First-principles data

* monoclinic Mo₂InO₇F (P2/c): HSE06 computed min. direct gap 4.40 eV, computed Eg (with SOC) 3.85 eV
* rhombohedral BaN₂H₆Br₂ (R-3m): HSE06 computed min. direct gap 5.60 eV, computed Eg (with SOC) 5.54 eV